{"compound": "IrSrSi", "space_group": "P2_13", "system": "As replacing Si, substituted fraction x = 1/8", "method": "DFT-r2SCAN", "ΔE_sub [eV]": -0.45}
{"compound": "CsHgTlCl6", "space_group": "P312", "method": "HISS", "calculated largest gap near E_F [eV]": 3.843, "calculated electronic gap between occupied and empty levels [eV]": 3.843}